Simulation summary

[r²SCAN] ScHf2NbN4 [P2/m]: product of resistivity and electron mean free path along the least favourable axis = 14.0 ×10⁻¹⁶ Ω m²